DFT results

According to HSE06, HfO8W2 (C2/m) has a calculated smallest valence-to-conduction band separation at the same k-point of 2.98 eV, a density of 6.04 g/cm³ and an energy relative to competing phases of 63 meV per atom. According to Boltzmann equation in PET-MAD, on a structure that the potential relaxed and DFT didn't, Be13LiLuPt3 (P3m1) (temperature: 300) has an average lattice thermal conductivity at room temperature from the Boltzmann transport equation with a machine-learned potential of 3.60 W/m-K, a κL along the highest-κL direction (BTE, MLIP, 300 K) of 4.09 W/m-K, a lattice contribution to the thermal conductivity at room temperature, minimized over direction (Boltzmann equation, ML interatomic potential) of 2.63 W/m-K, a MLIP-based Boltzmann-transport lattice thermal conductivity anisotropy (highest/lowest direction) at room temperature of 1.55, an average isotopically pure lattice thermal conductivity at room temperature (BTE, machine-learning potential) of 3.62 W/m-K and a phonon ⟨Γ/ω⟩ at room temperature (MLIP, BTE) of 1.85 %. At the r²SCAN level, LiVO3 (Cc) shows a volume per atom of 15 Å^3/atom. According to LDA, Au2Be (I4/mmm) has a heat of formation of -0.2 eV per atom. According to r²SCAN+rVV10, the (152) surface of CsCuNdTe3 (Cmcm) has a work function φ of 4.2 eV. According to revTPSS, ScPb6As7 (R-3) has a volume per atom of 25 Å^3/atom. According to r²SCAN, the (10-1) surface of Mg2Ti3O8 (P-1) has a γ_surf of 1.0 J m⁻². At the r²SCAN+rVV10 level, Ag4Ba4K2Li2Po3Te9 (Pmm2) shows a density of 6.30 g/cm³, a cohesive energy per atom of 3.43 eV per atom and a D(EF) of 0.108 per eV per atom. According to HSE06 with spin-orbit coupling where it matters, at 300 K, LiSbO2 (C2/c) has a m*_DOS,h (HSE06) of 5.91 m_e. At the r²SCAN level, the (111) surface of BPt8Si3 (Cm) shows a γ_surf of 1.5 J m⁻². At the r²SCAN+U level, delafossite CuO2Rh (temperature: 300) shows a κL along c at room temperature (r2SCAN+U, phonon BTE) of 68.00 W/m-K. According to r²SCAN+rVV10, the (001) surface of As2CdGaK (Pnma) has a γ_surf of 0.6 J m⁻². At the r²SCAN level, FeIrSb5Te (C2/m) shows a heat of formation of -0.2 eV per atom. According to r²SCAN+U, Mo2NaO6 (P4/n) (remark: the magnetic order is undecided) has a highest magnetic moment on any atom of 0.22 Bohr magnetons, a Js of 0.00 T, an absolute value of the spin polarization at EF of 0.00 % and an energy change from FM to the most stable non-FM ordering of -6 meV per magnetic atom. At the derived from AMSET without the carriers' screening of phonons (r²SCAN's bands fitted to HSE06's, with spin-orbit coupling), and from the phonons' Boltzmann equation (r²SCAN) level, As2MgZn2 (P-3m1) (temperature: 300) shows a maximum figure of merit zT under electron doping at room temperature based on the computed lattice thermal conductivity of 0.21. At the r²SCAN+rVV10 level, AgBiSnSe3 (P3m1) shows a volume per atom of 25 Å^3/atom. At the PBEsol level, BPbSc2 (P63/mmc) shows a heat of formation of -0.3 eV per atom. At the r²SCAN, with independent particles level, Au2O10Pd7 (P-1) shows a film k at 193 nm of 1.63 and a 193 nm refractive index (RI) of the film of 1.93. According to r²SCAN with the coupling to phonons, N3SiTi4 (R-3m) has a γ (r2SCAN) of 10.99 mJ/(mol K²). According to r²SCAN+rVV10, In2PbTl (P4/mmm) has a density of 9.55 g/cm³, an energy relative to competing phases of 37 meV per atom, a cohesive energy per atom of 2.66 eV per atom and a D(EF) of 0.47 per eV per atom. According to r²SCAN+U+rVV10, Pb2CdMn2Se3Br4 (C2/m) has a net spin moment of 0.0 μ_B/atom. According to r²SCAN, AlO4Re (Cmmm) has a volume per atom of 10 Å^3/atom. According to HSE06, As2GaGeLiSi4 (P3m1) has a calculated smallest valence-to-conduction band separation at the same k-point of 0.30 eV. At the r²SCAN level, Zn10PbSn (I41/amd) shows a net spin moment of 0.0 μ_B/atom. At the r²SCAN level, CHf2N (P63/mmc) shows a volume per atom of 12 Å^3/atom. According to r²SCAN, ZrSn2O6 (P-31m) has an electronic part of the relative permittivity at the r²SCAN level of 4.33. According to r²SCAN, CdGeRb2Te6Zn2 (C2/c) has a net spin moment of 0.0 μ_B/atom. At the r²SCAN level, B5Lu3O12 (Pmna) shows a heat of formation of -3.1 eV per atom. At the r²SCAN+rVV10 level, Au6P12Si3Sn7 (R3) shows a density of 6.99 g/cm³, an energy relative to competing phases of 41 meV per atom and a cohesive energy per atom of 3.82 eV per atom. According to r²SCAN+U, Nb3O6V2 (R3) has a net spin moment of 0.0 μ_B/atom. According to G0W0 from r²SCAN, Te3Th2 (Pnma) (start: r²SCAN) has a G0W0 quasiparticle lifetime of electrons 2 eV above the Fermi level of 2.6 fs, a λ_IMFP of electrons at an energy of 2 eV (G0W0) of 0.1 nm, a hot-hole lifetime at 2 eV (G0W0) of 12.8 fs, a G0W0 hole inelastic mean free path at 2 eV of 2.5 nm and a λ_IMFP of electrons at an energy of 5 eV (G0W0) of 0.4 nm. At the the Boltzmann equation for a metal (on r²SCAN's electron-phonon coupling, with PBEsol's spin-orbit correction) level, PtSc2Zn (Fm-3m) (spin-orbit: if heavy) shows a r2SCAN electron-phonon resistivity at room temperature, SOC-corrected where applicable of 33.76 uOhm cm, a ρph(300 K) along the best-conducting direction (r2SCAN, SOC-corrected where applicable) of 33.76 uOhm cm, a resistivity anisotropy ρ_max/ρ_min (r2SCAN, with any spin-orbit correction) of 1.00, an electron mean free path λ at room temperature (r2SCAN, with any SOC correction) of 4.6 nm, an electron momentum relaxation time at room temperature (Drude model) of 8.5 fs and a ρ(300 K) for 8 nm × 8 nm wire (r2SCAN, SOC-corrected where applicable) of 46.2 uOhm cm.